Simulation summary

Within r2SCAN meta-GGA, tetragonal ScPb$_2$TaO$_6$ [No. 123] (at 4 GPa) (remark: doubtful) is found to have a hole mass (harmonic mean over directions) of 0.506 m_e.